Computed values

crystal  space group  system  method  result  experiment
AlGa2In9Se12  P31m  -  rev-vdW-DF2  harmonic average of the effective mass of holes over crystal directions 0.123 m_0  -
2H-MoS2  P63/mmc  neutral S vacancy, 24-atom cell, Mo-rich  PBE+D3(BJ)  formation enthalpy 1.80 eV  -
silver chloride(10-10)  P63mc  thickness t = 10.9 Å  HSE06@PBE  calculated bandgap 2.78 eV  bulk AgCl (Fm-3m): band gap 3.2 eV (indirect)
AsGa5In3P6Sb  Cm  -  PBE  mean bond length at the In site for 4-fold coordination 2.580 Å; mean bond length at the Ga site for 4-fold coordination 2.472 Å  -